First-principles data

| crystal | functional | minimum adsorbate–surface B–Ru distance [Å] | minimum adsorbate–surface N–Ru distance [Å] | intra-adsorbate B–N bond length [Å] |
|---|---|---|---|---|
| BN/Ru(10-15) | rev-vdW-DF2 | 2.14 | 2.01 | 1.40 |